DFT results

B6P5As [Cm], +3.38% shear strain between [001] and [010]
functional: PET-MAD-S 1.6 (machine-learned potential)
energy relative to the unstrained cell: 6.565 meV/atom
shear stress: 5.236 GPa

ZrAs2O6F2 [P-3m1], uniaxially strained by +1.2% along [0001]
functional: SevenNet-0+D3(BJ) (machine-learned potential)
energy relative to the unstrained cell: 0.121 meV/atom
uniaxial stress, positive in tension: 0.203 GPa

CsSrH3 (cesium strontium hydride) [Pm-3m], uniaxially strained by +2% along [001]
functional: PET-OMat-S (machine-learned potential)
energy relative to the unstrained cell: 1.166 meV/atom
uniaxial stress, positive in tension: 0.773 GPa

Ba2TlNbO6 [R-3], +1.6% uniaxial strain along [0001], other dimensions held
functional: MACE-MPA-0 (machine-learned potential)
energy relative to the unstrained cell: 2.145 meV/atom
uniaxial stress, positive in tension: 2.709 GPa

K4WO5 [I4], +2% biaxial strain in the (110) plane, other dimensions held
functional: PET-OMat-S (machine-learned potential)
energy relative to the unstrained cell: 2.945 meV/atom
mean in-plane stress, positive in tension: 1.166 GPa

SrO2 [I4/mmm], -2% uniaxial strain along [100]
functional: MACE-MPA-0 (machine-learned potential)
energy relative to the unstrained cell: 2.205 meV/atom
uniaxial stress, positive in tension: -2.345 GPa

MoCo4Pt [F-43m], +1% biaxial strain in the (001) plane
functional: EAM (force field)
energy relative to the unstrained cell: 1.904 meV/atom
mean in-plane stress, positive in tension: 2.389 GPa

intermetallic Ta2Ru [C2/m], uniaxially strained by -2.4% along [100]
functional: PET-OMat-S (machine-learned potential)
energy relative to the unstrained cell: 6.121 meV/atom
uniaxial stress, positive in tension: -4.892 GPa